First-principles data

NaMgNbO₄ (P3)
functional: DFT-HSE06
computed band gap: 5.02 eV